Calculated properties

Br1 Cl2 Rb1 Zn1 in P2_1/m by r2SCAN+rVV10 -> effective mass of electrons 0.44 m₀
Ga3 Rh1 Sr2 in P6_3/mmc by r2SCAN meta-GGA -> theoretical band-gap energy 0.0 eV